DFT results

aluminum (100) (clean starting surface, added fluorine coverage 3.1 nm⁻²), recoil ejection of F from the surface, F knocked outward at 0° to the surface normal, no atom higher, 1 F-Al bond to the substrate, 1.27 nm² supercell at 0 K | r2SCAN | d(F–Al) for the bond to the surface before the kick: 1.63 Å | atoms-in-molecules (AIM) charge on the kicked F before the impulse: -0.83 e | mean Bader charge ⟨q_Al⟩ of its bonding partners before the recoil: 2.52 e